Computed values

Crystal  Space group  Case  Method  Result
PdTe5  No. 12  (001) plane strained biaxially by +2%, remaining dimensions unchanged  DFT-r2SCAN  electronic DOS in a window of about ±0.2 eV centered on the Fermi energy 0.121 states/eV per atom; energy relative to the unstrained structure 5.091 meV/atom; average in-plane normal stress (+ tensile, − compressive) 1.357 GPa
Sn2S3Te  No. 156  +1.5% [1-100] uniaxial strain  rev-vdW-DF2  electronic DOS in a window of about ±0.2 eV centered on the Fermi energy 0.257 states/eV per atom; energy relative to the unstrained structure 1.072 meV/atom; uniaxial stress (tension positive) 0.900 GPa